[DFT-HSE06] polar orthorhombic zirconium oxide, oxygen 1s core state: binding energy EB (E_VBM = 0) = 526.46 eV
[DFT-HSE06] La4Ga6O15 (space group Ima2), Ga 2p3/2 core level: binding energy EB (E_VBM = 0) = 1112.05 eV
[DFT-HSE06] W3MoS8 (space group P-6m2), molybdenum 3d5/2 core state: binding energy EB (E_VBM = 0) = 227.41 eV
[DFT-r2SCAN] YScO3 (yttrium scandate) (space group Imma), scandium 2p core state, reference: scandium, in space group 194: binding energy EB (E_VBM = 0) = 398.40 eV, core-level shift = 0.10 eV, core-level binding energy shift due to initial-state effects = -2.62 eV, BE shift due to core-hole screening = 2.72 eV
[DFT-r2SCAN] Mg3V2O8 (magnesium orthovanadate) (space group Cmce), oxygen 1s core state, reference: IrO2, in space group 136: binding energy EB (E_VBM = 0) = 528.02 eV, core-level shift = -1.98 eV, core-level binding energy shift due to initial-state effects = -3.62 eV, BE shift due to core-hole screening = 1.64 eV
[DFT-HSE06] BaYCuSe3 (space group Cmcm), Y 3d5/2 core level: binding energy EB (E_VBM = 0) = 155.59 eV
[DFT-r2SCAN] BaZr(BO3)2 (barium zirconium borate) (space group R-3), oxygen 1s core state, reference: IrO2, in space group 136: binding energy EB (E_VBM = 0) = 528.86 eV, core-level shift = -1.14 eV, core-level binding energy shift due to initial-state effects = -3.51 eV, BE shift due to core-hole screening = 2.37 eV
[r2SCAN+U] Ba5V5O14 (space group C2/m), barium 3d5/2 core state: binding energy EB (E_VBM = 0) = 778.88 eV
[DFT-HSE06] weberite-type La3TaO7, oxygen 1s core state: binding energy EB (E_VBM = 0) = 526.25 eV
[DFT-r2SCAN] Mg2CdS3 (space group Fdd2), Mg 2p core level, reference: magnesium, in space group 194: binding energy EB (E_VBM = 0) = 48.91 eV, core-level shift = -0.59 eV, core-level binding energy shift due to initial-state effects = -2.16 eV, BE shift due to core-hole screening = 1.57 eV
[r2SCAN+U] Ni3V2O8 (space group Cmce), Ni 2p3/2 core level: binding energy EB (E_VBM = 0) = 856.36 eV
[r2SCAN+U] Ni4Nb2O9 (space group Pbcn), niobium 3d5/2 core state: binding energy EB (E_VBM = 0) = 205.25 eV